Crystal  Space group  Functional  Result
cubic barium strontium gold arsenide BaSrAuAs  F4̄3m, cubic  r2SCAN with spin–orbit coupling  spin splitting ΔE_VB 0.00 meV; valence-band spin-splitting constant 0.16 eV Å; CB spin splitting 1 meV
triclinic silver magnesium molybdenum oxide Ag₆MgMo₁₀O₃₃  P1, triclinic  r2SCAN+U  electron effective mass 19.00 mₑ